Simulation summary

amorphous phase of In-Ga-Zn-O with 5:1:3 cation stoichiometry, O atom (neighbours Zn at 1.92 Å (which has 4 O), In at 2.06 Å (5 O), In at 2.18 Å (5 O), In at 2.59 Å (4 O); 3.6 Å from the defect) at an O vacancy (charge 0; the missing O was bonded to 2 In, 1 Ga and 1 Zn; nearest metals In at 1.7 Å, In at 1.9 Å, Zn at 2.6 Å, Ga at 3.2 Å and Ga at 3.3 Å) by r2SCAN with a full core hole (remark: such values missed their lab check; a learned potential made the glass) -> shift of the onset of the O K-edge absorption (relative to the same atom without the defect) -0.72 eV, shift of the centroid of the O K-edge absorption (relative to the same atom without the defect) 0.18 eV